PBE0 predicts that a neutral vacant Mg site (site 1 of 2) in ordered Mg0.6Zn0.4O (No. 166) (40 atoms per supercell) has a calculated E_LUMO − E_HOMO of 0.000 eV and a max. atomic spin moment ms of 0.248 μ_B.

r2SCAN predicts that a neutral vacant Sn site in As1 Br2 Rb1 Sn2 (No. 187) (24-atom cell, μi = μi(pure element)) has a defect formation energy of -0.13 eV.